[ωB97X-D3(BJ)] formation of MoO(NH₂NH)(OH)I₂ from MoO₂I₂ and N₂H₄ via gas-phase addition: Hirshfeld charge on the Mo in the first reactant = 0.75 e, H-N distance (reacting bond in the second reactant) = 1.02 Å, H-N Mayer bond order (reacting bond in the second reactant) = 0.99
[PBE0-D3(BJ)//ωB97X-D3(BJ)] gas-phase reaction RuO4 + SiH(OSiH3)3 → RuO2(OSi(OSiH3)3)(OH), second reactant: a molecular model of a hydride; surface modeled: silica (remark: not checked against measurements): reaction enthalpy at 298 K = -345.0 kJ/mol